Compound; Case; Method; Remark; Result
reaction Rh(EtCp)(cod)* + H* → Rh(cod)* + EtCpH* on Rh(100); EtCpH: 1-ethylcyclopentadiene, cod: 1,5-cyclooctadiene; harmonic transition-state theory on optB88-vdW//rev-vdW-DF2; "the same calculation in rev-vdW-DF2 missed its lab check on barriers; an adsorbed state has a lower form, perhaps behind a barrier; the program warned about an electronic state; only an estimate, as no saddle converged"; "log₁₀(k_1/s⁻¹), forward step, per site with θ = 1 for each adsorbed reactant, T = 200 °C 3.5; log₁₀(k_1/s⁻¹), forward step, per site with θ = 1 for each adsorbed reactant, T = 300 °C 5.0; log₁₀(k_1/s⁻¹), forward step, per site with θ = 1 for each adsorbed reactant, T = 400 °C 6.1"
reaction Ir(MeCp)(chd)* → Ir(MeCp)* + chd* on Ir(111) precovered with 5.6 CO per nm²; 1.61 nm² cell, chd: 1,3-cyclohexadiene; harmonic transition-state theory on RPBE//rev-vdW-DF2; "includes a transfer of charge that depends on the cell, and is probably overstated; DFT didn't follow the whole path; may be too fast, as any rise to the separated fragments isn't counted; the reactant is unbound in this method, so this means little"; "log10(k_1/s⁻¹), forward step, T = 200 °C -8.1; log10(k_1/s⁻¹), forward step, T = 300 °C -4.6; log10(k_1/s⁻¹), forward step, T = 400 °C -2.1"